DFT results

compound & space group & case & method & result \\
\hline
C4N4S3 & No. 60 & (110) slab & r2SCAN+rVV10 & E_vac − E_VBM 6.57 eV \\
Lu2BaO4 & No. 62 & (100) slab & r2SCAN+rVV10 & surface energy γ 1.20 J m-2 \\
In2Hg3Se6 & No. 146 & - & r2SCAN+rVV10 & mass density 6.83 g/cm³; formation energy with respect to competing phases 22 meV atom⁻¹; cohesive energy Ec 2.59 eV per atom \\
ThRhSb & F-43m & - & r2SCAN+rVV10 & G-modulus 48 GPa; Young's modulus (Y) 128 GPa \\
IrMg2CuO6 & No. 14 & - & r2SCAN+U & calculated band gap 0.19 eV \\
LaPdCuSi2 & I-4m2 & (101) surface & r2SCAN meta-GGA & surface energy γ 1.48 J m-2 \\
Mn3Fe4 & I4/mmm & (110) surface & r2SCAN meta-GGA & surface energy γ 2.03 J m-2 \\
monticellite (CaMgSiO4) & Pnma & (100) surface & r2SCAN meta-GGA & E_vac − E_VBM 3.95 eV \\
BaSiO3 & Pnma & - & r2SCAN+rVV10 & average volume per atom 15.7 A^3/atom \\
AlCsS2 & No. 15 & - & AFQMC on cohesion (against r2SCAN) & change in cohesive energy on going from DFT to auxiliary-field QMC 0.08 eV per atom \\
Co2KSe3 & No. 11 & - & r2SCANh & average volume per atom 22.7 A^3/atom \\
cadmium pyroarsenate & No. 15 & - & G0W0@r2SCAN & lowest direct r2SCAN+G0W0 bandgap 4.80 eV; energy of the minimum direct gap above Eg in r²SCAN-based G₀W₀ 0.28 eV \\